First-principles data

the Al-doped a-Ti0.50Si0.50/Si contact (wide-cell sample 3, dopant on Si site 3 in plane 5, with 4 Si neighbors) was studied in a tunnelling model on r2SCAN (VASP, relaxed), where its common logarithm of the specific contact resistance ρc in Ω·cm² equals -9.06.